- BeP2O5F2 [I2_13, cubic]: HSE06 theoretical band gap 8.50 eV